Computed values

Within r2SCAN+rVV10, BeAlO2(OH) in R3m is found to have a volume of 7.3 A^3/atom. Mn2VAl in Fm-3m was studied in r2SCAN meta-GGA, where its G equals 82 GPa and its elastic modulus equals 195 GPa. Within the study of adsorption in HSE06+D4 (starting from r2SCAN's structures), a (010) slab of Cu4Mg4NiO9 in Cm is found to have an OH adsorption energy (HSE06+D4) of 1.34 eV. Within r2SCAN meta-GGA, a (110) slab of Ac3O3(BO3) in Cmc2_1 is found to have a surface energy of 0.63 J/m2. TlBi4In6GaS18 in Pm was studied in HSE06+D3, where its volume equals 22.2 A^3/atom. Within r2SCAN meta-GGA, Y4Rh3Pt9 in Pm-3n is found to have an E_form of -0.93 eV per atom. Within r2SCAN meta-GGA, KPdNb7O19 in Pc is found to have an E_form of -2.68 eV per atom. The (10-10) surface of CoNi5Ge3 in P63/mcm was studied in r2SCAN meta-GGA, where its electron work function equals 4.82 eV. The (111) surface of ScGe2VSe6 in Fdd2 was studied in PET-MAD, on structures that it relaxed and DFT didn't (remark: on the second side of (111), O next to Ge, H to Se), where its dissociative adsorption barrier of gas-phase H2O (MLIP, on MLIP-relaxed structures) equals 0.50 eV, its dissociation barrier of adsorbed H2O (MLIP, on MLIP-relaxed structures) equals 1.56 eV, its energy of the H2O dissociation transition state, optimised and evaluated with a machine-learned interatomic potential equals 0.50 eV and its MLIP energy of adjacent coadsorbed H2O fragments (MLIP-relaxed structures) equals 0.49 eV. Within HSE06 hybrid DFT, HgCd3Ta4O14 in C2/m is found to have an E_form of -2.21 eV per atom. Within a learned potential, on a structure that the potential relaxed and DFT didn't, Ti7C4Bi3 in Immm is found to have a V_MLIP (MLIP-relaxed geometry, not DFT-relaxed) of 15.90 A^3/atom, a formation energy from a machine-learning potential on its own relaxed structure without DFT relaxation of -0.635 eV per atom and a ΔE_MLIP vs. competing phases (MLIP-relaxed, not DFT-relaxed) of 23 meV per atom. Within vdW-DF3-opt2, HgGa2Se2 in R-3m is found to have an E_form of -0.42 eV per atom.